Computed values

## Re2BeAl (P4mm)
linear response in PBEsol results
λ: 0.36

## Cs2AgAlP2 (#72)
r²SCAN+rVV10 results
crystallographic density Dx: 4.78 g/cm^3
E_hull (compound itself excluded from the hull): 49 meV/atom
cohesive energy (E_coh): 3.16 eV/atom

## K3In2As3 (#64)
HSE06 results
calculated energy band gap: 1.43 eV

## RuTeSe (#198)
r²SCAN results
high-frequency dielectric constant ε∞: 16.77
lowest optical phonon frequency at Γ: 116 cm⁻¹
highest phonon frequency at Γ with the non-analytical term correction: 278 cm⁻¹
average frequency of the IR-active modes: 214 cm⁻¹